| crystal | case | theory | remark | energy cost of removal at the easiest site found, with any ligands abstracted from the surface [eV] |
|---|---|---|---|---|
| Si(100)-(2×1), with one H on each dimer atom, after replacing 3.4 H per nm² by F | removal of one surface atom as SiF2(g), 1.18 nm² cell | rev-vdW-DF2//r²SCAN+rVV10 | not checked against measurements; an upper bound | 4.63 |
| F adsorbed on clean Cu(110), coverage 1.4 nm⁻² | removal of one surface atom as CuF(g), 0.72 nm² cell | r²SCAN+rVV10 | not checked against measurements; an upper bound | 4.49 |